With PET-OMAD-S (machine-learned potential), we obtain for AsNbPTa (Pmm2) a lowest ω_opt(Γ) (< 0 if imaginary) of 63.24 1/cm.